At the DFT (r2SCAN) level, matlockite-type SrBrF [P4/nmm] shows a formation energy per atom of -3.39 eV per atom.
According to DFT (PBE), IrCsSi [P4/nmm] has a formation energy per atom of -0.40 eV per atom.
According to DFT (r2SCAN), Mn4Rh7Ge6 [Im-3m] has a formation energy per atom of -0.48 eV per atom.
According to r²SCAN+rVV10, Ni₂BaGe₂ [I4/mmm] has a formation energy per atom of -0.50 eV per atom.
At the DFT (r2SCAN) level, CoLaBN [P4/nmm] shows a formation energy per atom of -0.97 eV per atom.
According to DFT (r2SCAN), MgLa₂Te₄ [Fd3̄m] has a formation energy per atom of -1.57 eV per atom.
At the DFT (r2SCAN) level, Ti₁₂Sr₁₃GeO₃₉ [R3̄] shows a formation energy per atom of -3.38 eV per atom.
At the DFT (r2SCAN) level, GaPtMg [Pnma] shows a formation energy per atom of -0.78 eV per atom.
According to DFT (r2SCAN), KNa3O2 [C2/m] has a formation energy per atom of -1.21 eV per atom.
At the DFT (PBEsol) level, AgMgSrNa [P4/nmm] shows a formation energy per atom of -0.16 eV per atom.
According to DFT (r2SCAN), InI [Fm3̄m] has a formation energy per atom of -0.51 eV per atom. When InI (orthorhombic, Cmcm) is measured, the formation enthalpy is -115.9 kJ/mol (298 K).
According to r²SCAN+rVV10, HgLu₂S₄ [P2/c] has a formation energy per atom of -1.71 eV per atom.